DFT results

| compound | space group | theory | remark | ΔE$_{mix}$ vs. I$\bar{4}$ CdIn$_{2}$Se$_{4}$ and I$\bar{4}$ CdIn$_{2}$S$_{4}$ [meV/atom] |
|---|---|---|---|---|
| CdIn2Se2S2 | C2 | rSCAN | doubtful: it includes the strain energy of another functional's geometry | 2.767 |